crystal & space group & functional & G [GPa] & E-modulus [GPa] & Poisson ratio (ν) & crystallographic density D$_{x}$ [g/cm³] & K [GPa] & universal anisotropic index \\
\hline
TiCoCu & Cmcm & r²SCAN & 68.3 & 179 & 0.31 & 7.51 & 158 & 0.91 \\